La<sub>2</sub>O<sub>3</sub>(0001) (hexagonal, hydroxylated, 10.0 OH/nm²), band of the O-H stretch of OH bonded to three La (the lower in wavenumber of 2 such; one mode per cell) at the reacting site before the step O-H* + MoO2Cl2 → O-MoO2Cl* + HCl, A<sub>cell</sub> = 1.2 nm² by DFT (PBEsol) (remark: one of several forms of this termination) => average bond length for the stretching mode 0.975 Å